Computed values

Task: estimate the r2SCAN+rVV10 result for TaAu₂ (Cmcm).
Answer: current spin polarization (I_maj − I_min)/(I_maj + I_min) 0.00 %, rms group velocity of electrons at the Fermi energy 5.14 10⁵ m/s, minimum plasma frequency over all directions 2.39 eV, resistivity–mean free path product 17.3 10⁻¹⁶ Ω m², best-axis ρλ product 8.0 10⁻¹⁶ Ω m² and resistivity scaling figure of merit ρ0 × λ (worst axis) 42.4 10⁻¹⁶ Ω m²

Task: estimate the G₀W₀@r2SCAN result for Ni₆Zr₇S₁₄ (P3) (start: r²SCAN, carriers: electrons).
Answer: electron effective mass m* from single-shot GW along the axis of smallest mass 1.07 m_0, maximum eigenvalue of the G0W0 electron effective mass tensor 1.30 m_0, assured G0W0 electron DOS effective mass 3.89 m_0, G0W0 Fermi surface complexity factor for electrons 6.9 and assured electron complexity factor (G0W0) 5.9

Task: estimate the DFT (PBEsol) result for DyCuZnAl₂ (I4mm).
Answer: atomic volume 17 A^3/atom

Q: What does r2SCAN+D4 give for the (021) zirconium tritelluride surface (Cmcm)?
A: The electron work function is 5.2 eV.

Q: What does r2SCAN, quasi-harmonic to first order give for FeCoB₂ (Pmmn)?
A: The r2SCAN-calculated average linear thermal expansivity at T = 300 K is 7.4 10⁻⁶/K, the r²SCAN mean coefficient of linear thermal expansion (CLTE) between 300 and 1000 K is 9.0 10⁻⁶/K, the mode-averaged Grüneisen parameter at 300 K calculated with the r²SCAN functional is 1.47 and the αV BT (300 K, r²SCAN) is 5.64 MPa/K.

Task: estimate the Boltzmann equation in PET-MAD, on a structure that the potential relaxed and DFT didn't, with Zn's mass set to 24.3 result for zinc orthogermanate (Fd3̄m) (temperature: 300, mass of: Zn, mass: 24.3).
Answer: proportion of lattice thermal conductivity due to intermode tunnelling at 300 K (Boltzmann transport, ML interatomic potential, modified mass for one element) 5.23 %, four-phonon scattering fraction for heat-carrying phonons at 300 K (BTE, MLIP, one element's mass changed) 5.2 %, κ-weighted median phonon MFP at 300 K with mass substitution on one element (Boltzmann transport, ML force field) 46.1 nm, phonon BTE thermal conductivity in the a direction at 300 K from an ML potential with a modified mass for one atomic species 14.20 W/mK, b-axis lattice thermal conductivity κ_lat at 300 K with mass substitution on one element (machine-learned interatomic potential, phonon BTE) 14.20 W/mK and MLIP-based κph parallel to c at 300 K from the Peierls–Boltzmann equation, with one element assigned a different atomic mass 14.20 W/mK

Q: What does r2SCANh give for Pb₄La₄Ti₇O₂₄ (Cmce)?
A: The heat of formation is -3.1 eV per atom.

Task: estimate the HSE06 hybrid DFT result for Nb3O7F (Cmm2).
Answer: heat of formation -2.8 eV per atom

Task: estimate the HSE06 hybrid DFT result for Tl₂Ag₂Mo₉Se₁₁ (C2/c).
Answer: calculated band-gap energy 1.5 eV

Task: estimate the r2SCAN meta-GGA result for Cs₂NaCoPd₃Te₆ (R3̄m).
Answer: mass per unit volume 6.03 g cm⁻³, energy relative to competing phases 23 meV/atom and E_coh 3.22 eV per atom

Task: estimate the HSE06 hybrid DFT result for Ca9FeO10 (C2/m).
Answer: heat of formation -2.8 eV per atom

Q: What does r2SCAN meta-GGA give for Li₄TeO₅ (I4/m)?
A: The heat of formation is -1.9 eV per atom.